Computed values

HSE predicts that Mg3S2Se(100) surface (space group Immm) (7.4 Å film) has an electron affinity of 3.2 eV.
optB88-vdW gives ordered Sr0.8Ca0.2S(100) surface (space group I4/mmm) (8.4 Å film) an electron affinity of 2.3 eV.
rVV10 gives a freestanding sheet of GeO (space group Imm2) (2 layers) an electron affinity of 3.3 eV.
r²SCAN+D4 predicts that a neutral Si vacancy in a sheet of AlPSiS (48-atom cell) (remark: doubtful) has an electron affinity of 5.6 eV.
r²SCAN+rVV10 gives Pb3Sn2Se4Te(11-20) surface (space group R3m) (6.5 Å film) an electron affinity of 4.0 eV.
LDA+U predicts that the (110) surface of CuGa2AsSe2 (space group Cmc21) (11.9 Å film) has an electron affinity of 4.4 eV.
HISS predicts that SrGaAlSe4(100) surface (space group P4/nbm) (11.5 Å film) has an electron affinity of 3.5 eV.
GGA-PBEsol gives Ba2BiNbO6(010) surface (space group C2/m) (6.0 Å film) an electron affinity of 2.3 eV.
HSE12s gives BeZnS2(010) surface (space group Pmn21) (21.7 Å film) an electron affinity of 2.8 eV.
HSE06+D3(BJ) gives a freestanding sheet of ordered Sb2Se0.5Te2.5 (space group P2/m) (1 layer) an electron affinity of 4.2 eV.
GGA-PBEsol gives AmI2(001) surface (space group P21/c) (11.4 Å film) an electron affinity of 2.7 eV.
WC predicts that Si(010) surface (space group P21/m) (11.5 Å film, hydrogen-capped) has an electron affinity of 3.4 eV.
rVV10 gives a sheet of Pt3SeS5 (space group Cm) (2 layers) (remark: doubtful) an electron affinity of 4.7 eV.
SCAN+rVV10 predicts that ZnAs2(001) surface (space group P43212) (14.5 Å film) has an electron affinity of 3.6 eV.
r²SCAN+rVV10 predicts that the (110) surface of Rb2NaCrF6 (space group Fm-3m) (5.9 Å film) has an electron affinity of 1.9 eV.
SG4 predicts that ordered MgS0.8Se0.2(100) surface (space group I4/mmm) (5.6 Å film) has an electron affinity of 3.9 eV.